{"compound": "hafnium zirconium oxide (HfZrO4)", "space_group": "#7", "system": "La_Zr-Ta_Hf complex, polar orthorhombic phase, Hf and Zr in alternate (001) planes, charge +1, spin 1/2, about C1 symmetry, nucleus: Ta with 7 O at 1.93 to 2.24 Å, part of the defect, 5.12 Å from the atom with the most spin", "method": "HSE06", "remark": "a lower, rearranged state exists", "local spin population from Voronoi analysis [electrons]": 0.000}
{"compound": "4H-SiC", "space_group": "#186", "system": "Pt_Si, 4H polytype, charge 0, spin 1, on the hexagonal site of Si, about Cs symmetry, nucleus: C with 4 Si at 1.88 to 1.89 Å, 4.76 Å from the atom with the most spin", "method": "r²SCAN on HSE06 geometries", "remark": "the ground state is unsure", "local spin population from Voronoi analysis [electrons]": 0.026}
{"compound": "HfO2", "space_group": "Pca21", "system": "Ta on Hf's site next to interstitial H, charge -1, spin 1/2, about C1 symmetry, nucleus: Ta with 1 H at 1.82 Å and 7 O at 2.02 to 2.73 Å, part of the defect and with the most spin", "method": "r²SCAN on HSE06 geometries", "remark": "the electron may be partly the host's own", "local spin population from Voronoi analysis [electrons]": 0.645}
{"compound": "cubic GaP", "system": "Ge_P, charge 0, spin 1/2, about C1 symmetry, nucleus: Ga with 3 P at 2.36 to 2.37 Å and 1 Ge at 2.38 Å, 2.38 Å from the atom with the most spin", "method": "HSE06", "remark": "sensitive to the k-mesh", "local spin population from Voronoi analysis [electrons]": 0.001, "atomic s spin population ρ_s (PAW sphere) [electrons]": -0.003, "net p-electron spin within the atom's projector augmented-wave sphere [electrons]": -0.005, "atomic d spin population ρ_d (PAW sphere) [electrons]": 0.007}
{"compound": "c-Si", "system": "Ga_Si-Pt_Si complex, charge 0, spin 1/2, about Cs symmetry, nucleus: Pt with 3 Si at 2.33 to 2.35 Å and 1 Ga at 2.50 Å, part of the defect and with the most spin", "method": "HSE06", "local spin population from Voronoi analysis [electrons]": 0.214, "atomic s spin population ρ_s (PAW sphere) [electrons]": -0.002, "net p-electron spin within the atom's projector augmented-wave sphere [electrons]": 0.027, "atomic d spin population ρ_d (PAW sphere) [electrons]": 0.065}
{"compound": "wurtzite AlN", "space_group": "#186", "system": "Be_Al-C_N complex, charge -1, spin 1/2, about C3v symmetry, nucleus: C with 3 Al at 1.90 Å, part of the defect and with the most spin", "method": "r²SCAN on HSE06 geometries", "local spin population from Voronoi analysis [electrons]": 0.649}
{"compound": "alpha-Al2O3", "space_group": "R-3c", "system": "Y on Al's site next to Zn on Al's site, charge 0, spin 1/2, about C1 symmetry, nucleus: Y with 8 O at 2.07 to 3.04 Å, part of the defect, 4.19 Å from the atom with the most spin", "method": "PBEsol on HSE06 geometries", "local spin population from Voronoi analysis [electrons]": 0.009}